We ran r2SCAN meta-GGA on an O vacancy with added 2 H near the interface of orthorhombic Hf0.5Zr0.5O2(100) on amorphous SiO2 (5.7 Å into the amorphous SiO2 from interface 1) (remark: one site in one model; this method missed its lab check) and found that its Si-H bond length (charge state +2) is 1.469 Å, its harmonic Si-H stretch wavenumber (charge state +2) is 2300 cm-1, its anharmonic Si-H stretch wavenumber (charge state +2) is 2236 cm-1, its harmonic Si-D stretch wavenumber (charge state +2) is 1655 cm-1 and its anharmonic Si-D stretch wavenumber (charge state +2) is 1621 cm-1.

We ran r2SCAN meta-GGA on an H-decorated V_Si near the Si4O5N2/Si(001) interface (depth in Si = 1.0 Å, relative to interface 1) (remark: one site in one model; the passivant doesn't stay bonded at the defect; the defect moves or rebonds away from this site; this method missed its lab check) and found that its Si-H bond length (charge state +1) is 1.458 Å, its harmonic Si-H stretch wavenumber (charge state +1) is 2358 cm-1, its anharmonic Si-H stretch wavenumber (charge state +1) is 2295 cm-1, its harmonic Si-D stretch wavenumber (charge state +1) is 1696 cm-1 and its anharmonic Si-D stretch wavenumber (charge state +1) is 1664 cm-1.